{"formula": "amorphous InGaZnO4", "case": "O atom (neighbours Ga at 1.89 Å (which has 5 O), In at 2.07 Å (6 O), In at 2.28 Å (6 O), In at 2.52 Å (6 O)), defect-free, quenched sample 1, 1 eV broadening, energy scale calibrated to ZnO's measured peak", "xc": "LAK with a full core hole on r²SCAN geometries", "remark": "not checked against measurements; a learned potential made the glass", "cross section at the 1st of 3 maxima in the O K-edge NEXAFS spectrum [Mb]": 0.92, "O K-edge XAS peak cross-section (peak 2 of 3) [Mb]": 0.74, "photoabsorption cross-section σ at the 3rd of 3 O K-edge peaks [Mb]": 0.77}